Computed values

## ordered LiI0.75Cl0.25 [Pm-3m, cubic]
GGA-PBE results
remark: doubtful: the cell and its end members may not have kept one structure
enthalpy of mixing ΔH_mix from the Fm-3m end members LiCl and LiI: 49.80 meV per atom